Calculated properties

Formula & Symmetry & Case & Method & Remark & Result \\
\hline
tetragonal ordered In$_{0.5}$Ga$_{0.5}$As & P$\bar{4}$m2 & B$_{\mathrm{i}}$ diffusion, ordered zinc-blende, singly positive & HSE06 & - & (0 0 1) in-plane migration barrier 1.10 eV \\
germanium & - & H$_{\mathrm{i}}$ diffusion, diamond-cubic, singly positive & RPA+ on r²SCAN's orbitals & - & migration energy barrier for 3D percolation 0.59 eV \\
silicon carbide & - & Be$_{\mathrm{i}}$ diffusion, 4H, doubly positive & RPA+ on HSE06's orbitals & this method missed its lab check & activation energy for migration in the (0 0 1) plane 1.97 eV \\
SnO & P4/nmm & N migration by the vacancy mechanism, tetragonal, on O's site, paired with a vacancy of O, charge -1 & HSE06 & In r2SCAN, at the highest saddle, a mostly filled level lies 0.15 eV above the host's conduction edge, so with that method's gap the defect may not hold this charge there & (0 0 1) in-plane migration barrier 1.82 eV; maximum E$_{saddle}$ among steps that move the dopant 1.82 eV \\